First-principles data

pair of neutral C and Cd atoms in vacuum, lowest-lying state found, central collision (b = 0), energy in the centre-of-mass frame by scalar-relativistic Hartree-Fock (remark: not checked against measurements) => distance of closest approach (at 1000 eV) 0.4178 Å, distance of closest approach (at 3000 eV) 0.2678 Å